Compound	Space group	System	Functional	Remark	Result
Co2RuGeSi2	#99	-	PBEsol+DMFT	-	calculated band gap 0.0 eV
PdPtLa2P2	#187	biaxial ε∥ = +2%, (0001) plane	PET-OMat-S (machine-learned potential)	-	lowest zone-center optical phonon frequency (negative if imaginary) 70.13 cm-1
HgHI	#1	-	rVV10	without LO-TO splitting	ω_max(Γ) 4260 cm-1
TiMo2Pt	P42/mmc	-	DFT-r2SCAN	-	atomic volume 16 Å3/atom
AgTlSnCl5F	P1	-	DFT-r2SCAN	-	atomic volume 27 Å3/atom
Mg2AuHf	#216	-	DFT (LDA)	-	atomic volume 18 Å3/atom
CsKSe	P42/mmc	-	DFT-r2SCAN	-	direction-averaged hole mass mh (harmonic mean) 1.995 m_0
NbV3C2N2	#25	-	PET-OMat-S (machine-learned potential)	-	atomic volume 10 Å3/atom